First-principles data

We ran r2SCAN+rVV10 on B2H6 adsorbed on hydroxylated bixbyite In2O3(111), with 3.4 bridging OH per nm² (coverage 0.56 per nm², intact) (remark: at best metastable, as a reacted form is lower in r2SCAN+rVV10) and found that its shortest nonbonded H···In distance between adsorbate H and surface In is 2.46 angstrom and its largest Δr(B–H) upon adsorption is 0.014 angstrom.